Simulation summary

## isolated Pt adatom on Cu(110) under 3% biaxial compressive strain
r2SCAN+rVV10 results
distance to the nearest Cu atom (at the easiest hop's saddle): 2.38 Å
height above the clean surface's outermost atom (at the easiest hop's saddle): 1.16 Å
Bader charge (at the easiest hop's saddle): -0.59 e
magnitude of its Hirshfeld spin moment (at the easiest hop's saddle): 0.00 μB

## single Mo adatom on Al(111) with 0.25 ML Cu substituted into the top layer
r2SCAN+rVV10 results
remark: the adatom is metastable, as it's lower once it enters or rearranges the surface; the adatom is partly embedded, or the surface buckles under it; functionals disagree on its spin; the added element's arrangement is assumed
distance to the nearest Cu atom (at its lowest site): 2.46 Å
height above the clean surface's outermost atom (at its lowest site): 0.98 Å
magnitude of its Hirshfeld spin moment (at its lowest site): 1.76 μB

## a single Mo adatom on two layers of pseudomorphic Cu on Pt(111)
DFT-PBEsol results
remark: functionals disagree on its spin; the added element's arrangement is assumed
distance to the nearest Cu atom (at the easiest hop's saddle): 2.40 Å
height above the clean surface's outermost atom (at the easiest hop's saddle): 0.45 Å
Bader charge (at the easiest hop's saddle): 0.45 e
magnitude of its Hirshfeld spin moment (at the easiest hop's saddle): 2.14 μB